compound, space group, system, method, remark, result
NaLaMn2O6, P4/mmm, FM state, GGA-PBEsol, doubtful, "near-Fermi-level density of states (DOS, window half-width ≈ 0.2 eV) 0.172 states/eV per atom; spin polarisation near the Fermi level 98.53 %"
GePb3, P-4m2, -, PET-MAD-S 1.6 (machine-learned potential), -, lowest zone-center optical phonon frequency (negative if imaginary) 25.02 cm⁻¹
GaB3N3Sb, Pmm2, under 2 GPa, rev-vdW-DF2, -, volume per atom 12 Å3/atom
Sr2TiIrS6, I4/m, -, PET-OMat-S (machine-learned potential), -, volume per atom 21 Å3/atom
Sr3Ti2HfO9, P4/mmm, -, LDA, -, ΔH_f -3.8 eV atom⁻¹
PtCu2, P-3m1, +1% equibiaxial strain in (0001), GGA-PBE, -, "near-Fermi-level density of states (DOS, window half-width ≈ 0.2 eV) 0.382 states/eV per atom; Fermi velocity averaged over the Fermi surface 7.930 10⁵ m/s; ΔE vs. the undeformed cell 2.703 meV per atom; half-trace of the in-plane stress tensor (compression negative) 3.140 GPa"
GeSi4, R3m, +2% uniaxial strain along [0001], GFN1-xTB (tight binding), -, volume per atom 23 Å3/atom
Sn2ZrPbO6, Fm-3m, -, MACE-MPA-0 (machine-learned potential), -, volume per atom 15 Å3/atom
CoNi3Si4, Pm, +3% biaxial strain in the (010) plane, GGA-PBEsol, -, longest Co bond length in the first coordination shell 2.369 Å; (010) out-of-plane strain -4.940 %
SnWO5, Amm2, -, MACE-MPA-0 (machine-learned potential), -, volume per atom 14 Å3/atom
Ni3AgAl4, Cmmm, +0.75% equibiaxial strain in (001), GGA-PBEsol, -, volume per atom 13 Å3/atom
Cu3Ag3Sn2, P4mm, -3% biaxial strain in the (001) plane, r²SCAN, -, volume per atom 17 Å3/atom